{"formula": "BaBAsS4", "sg": "Pnma, orthorhombic", "case": "at a temperature of 300 K", "xc": "r²SCAN+rVV10", "wavenumber below which modes carry 50% of the heat in a polycrystal with 100 nm grains [1/cm]": 46, "wavenumber below which modes carry 90% of the heat in a polycrystal with 100 nm grains [1/cm]": 118}
{"formula": "corkite (PbFe3PO14SH6)", "case": "at a temperature of 300 K", "xc": "r²SCAN+U", "wavenumber below which modes carry 50% of the heat in a polycrystal with 100 nm grains [1/cm]": 82, "wavenumber below which modes carry 90% of the heat in a polycrystal with 100 nm grains [1/cm]": 281}
{"formula": "Mn2PS6", "sg": "P-31m, trigonal", "case": "at a temperature of 300 K", "xc": "r²SCAN+rVV10", "wavenumber below which modes carry 50% of the heat in a polycrystal with 100 nm grains [1/cm]": 128, "wavenumber below which modes carry 90% of the heat in a polycrystal with 100 nm grains [1/cm]": 230}
{"formula": "ScPSe2S2", "sg": "P-1, triclinic", "case": "at a temperature of 300 K", "xc": "r²SCAN+rVV10", "wavenumber below which modes carry 50% of the heat in a polycrystal with 100 nm grains [1/cm]": 41, "wavenumber below which modes carry 90% of the heat in a polycrystal with 100 nm grains [1/cm]": 141}
{"formula": "tristrontium aluminate", "sg": "I4/mmm, tetragonal", "case": "at a temperature of 600 K", "xc": "r²SCAN", "wavenumber below which modes carry 50% of the heat in a polycrystal with 100 nm grains [1/cm]": 121, "wavenumber below which modes carry 90% of the heat in a polycrystal with 100 nm grains [1/cm]": 461}
{"formula": "Al2Te2Se", "sg": "Imm2, orthorhombic", "case": "at a temperature of 600 K", "xc": "r²SCAN+rVV10", "wavenumber below which modes carry 50% of the heat in a polycrystal with 100 nm grains [1/cm]": 49, "wavenumber below which modes carry 90% of the heat in a polycrystal with 100 nm grains [1/cm]": 99}
{"formula": "La4N2Te3", "sg": "C2/m", "case": "at 600 K", "xc": "r²SCAN+rVV10", "wavenumber below which modes carry 50% of the heat in a polycrystal with 100 nm grains [1/cm]": 52, "wavenumber below which modes carry 90% of the heat in a polycrystal with 100 nm grains [1/cm]": 380}
{"formula": "lanthanum cobalt manganese oxide", "sg": "R-3, rhombohedral", "case": "at a temperature of 300 K", "xc": "r²SCAN+U", "wavenumber below which modes carry 50% of the heat in a polycrystal with 100 nm grains [1/cm]": 104, "wavenumber below which modes carry 90% of the heat in a polycrystal with 100 nm grains [1/cm]": 411}
{"formula": "Cs2PtC2", "sg": "P-3m1", "case": "at 300 K", "xc": "r²SCAN", "wavenumber below which modes carry 50% of the heat in a polycrystal with 100 nm grains [1/cm]": 120, "wavenumber below which modes carry 90% of the heat in a polycrystal with 100 nm grains [1/cm]": 434}
{"formula": "K2SiP2", "sg": "Ibam, orthorhombic", "case": "at a temperature of 600 K", "xc": "r²SCAN+rVV10", "wavenumber below which modes carry 50% of the heat in a polycrystal with 100 nm grains [1/cm]": 66, "wavenumber below which modes carry 90% of the heat in a polycrystal with 100 nm grains [1/cm]": 340}
{"formula": "spinel Rh2MgO4", "case": "at a temperature of 600 K", "xc": "r²SCAN", "wavenumber below which modes carry 50% of the heat in a polycrystal with 100 nm grains [1/cm]": 107, "wavenumber below which modes carry 90% of the heat in a polycrystal with 100 nm grains [1/cm]": 222}
{"formula": "InZnAgSe3", "sg": "Cm, monoclinic", "case": "at a temperature of 300 K", "xc": "r²SCAN+rVV10", "wavenumber below which modes carry 50% of the heat in a polycrystal with 100 nm grains [1/cm]": 44, "wavenumber below which modes carry 90% of the heat in a polycrystal with 100 nm grains [1/cm]": 99}
{"formula": "Zn4Cu2Sr9O14", "sg": "C2/m, monoclinic", "case": "at a temperature of 300 K", "xc": "r²SCAN", "wavenumber below which modes carry 50% of the heat in a polycrystal with 100 nm grains [1/cm]": 61, "wavenumber below which modes carry 90% of the heat in a polycrystal with 100 nm grains [1/cm]": 159}
{"formula": "holmium sesquiselenide", "sg": "Fddd, orthorhombic", "case": "at a temperature of 600 K", "xc": "r²SCAN+rVV10", "wavenumber below which modes carry 50% of the heat in a polycrystal with 100 nm grains [1/cm]": 38, "wavenumber below which modes carry 90% of the heat in a polycrystal with 100 nm grains [1/cm]": 90}
{"formula": "tristrontium diphosphide", "sg": "I-42d, tetragonal", "case": "at a temperature of 300 K", "xc": "r²SCAN+rVV10", "wavenumber below which modes carry 50% of the heat in a polycrystal with 100 nm grains [1/cm]": 38, "wavenumber below which modes carry 90% of the heat in a polycrystal with 100 nm grains [1/cm]": 88}
{"formula": "gadolinium orthovanadate", "sg": "P4/nbm, tetragonal", "case": "at a temperature of 300 K", "xc": "r²SCAN", "wavenumber below which modes carry 50% of the heat in a polycrystal with 100 nm grains [1/cm]": 93, "wavenumber below which modes carry 90% of the heat in a polycrystal with 100 nm grains [1/cm]": 361}
{"formula": "BaPdSe2O6", "sg": "C2/c, monoclinic", "case": "at a temperature of 300 K", "xc": "r²SCAN", "wavenumber below which modes carry 50% of the heat in a polycrystal with 100 nm grains [1/cm]": 46, "wavenumber below which modes carry 90% of the heat in a polycrystal with 100 nm grains [1/cm]": 283}
{"formula": "Ga4Fe3", "sg": "C2/m, monoclinic", "case": "at a temperature of 600 K", "xc": "r²SCAN", "wavenumber below which modes carry 50% of the heat in a polycrystal with 100 nm grains [1/cm]": 53, "wavenumber below which modes carry 90% of the heat in a polycrystal with 100 nm grains [1/cm]": 180}
{"formula": "AlGaMgTe4", "sg": "I-4, tetragonal", "case": "at a temperature of 300 K", "xc": "r²SCAN+rVV10", "wavenumber below which modes carry 50% of the heat in a polycrystal with 100 nm grains [1/cm]": 40, "wavenumber below which modes carry 90% of the heat in a polycrystal with 100 nm grains [1/cm]": 83}
{"formula": "MnCa2As2", "sg": "Cmc2_1, orthorhombic", "case": "at a temperature of 300 K", "xc": "r²SCAN", "wavenumber below which modes carry 50% of the heat in a polycrystal with 100 nm grains [1/cm]": 64, "wavenumber below which modes carry 90% of the heat in a polycrystal with 100 nm grains [1/cm]": 150}
{"formula": "SnSr4Se5", "sg": "I4, tetragonal", "case": "at a temperature of 600 K", "xc": "r²SCAN+rVV10", "wavenumber below which modes carry 50% of the heat in a polycrystal with 100 nm grains [1/cm]": 51, "wavenumber below which modes carry 90% of the heat in a polycrystal with 100 nm grains [1/cm]": 133}
{"formula": "Y2CBr2", "sg": "R-3m, rhombohedral", "case": "at a temperature of 300 K", "xc": "r²SCAN+rVV10", "wavenumber below which modes carry 50% of the heat in a polycrystal with 100 nm grains [1/cm]": 77, "wavenumber below which modes carry 90% of the heat in a polycrystal with 100 nm grains [1/cm]": 177}
{"formula": "AlGaZnSe4", "sg": "I-4, tetragonal", "case": "at a temperature of 300 K", "xc": "r²SCAN", "wavenumber below which modes carry 50% of the heat in a polycrystal with 100 nm grains [1/cm]": 53, "wavenumber below which modes carry 90% of the heat in a polycrystal with 100 nm grains [1/cm]": 95}
{"formula": "CrInMgO4", "sg": "P4_122, tetragonal", "case": "at a temperature of 600 K", "xc": "r²SCAN+U", "wavenumber below which modes carry 50% of the heat in a polycrystal with 100 nm grains [1/cm]": 91, "wavenumber below which modes carry 90% of the heat in a polycrystal with 100 nm grains [1/cm]": 254}